Q: What does DFT-r2SCAN give for a Ga atom (neighbours O at 1.79, 1.82, 1.94 and 2.06 Å; nearest metal Ga at 2.90 Å; 2.28 Å from the defect) at an O vacancy (charge +2; the missing O was bonded to 2 Ga and 1 Zn; nearest metals Zn at 1.6 Å, Ga at 2.3 Å, Ga at 2.3 Å, Ga at 2.6 Å and Ga at 3.2 Å) in amorphous InGaZnO4 (remark: not checked against measurements; a learned potential made the glass; without the cell's charged background, about 0.2 eV higher per unit of positive charge; with the core hole its sign may differ)?
A: The initial-state Ga 1s binding-energy shift (relative to its element's mean in the defect-free film) is 0.91 eV and the initial-state Ga 1s binding-energy shift (relative to the same atom without the defect) is 0.98 eV.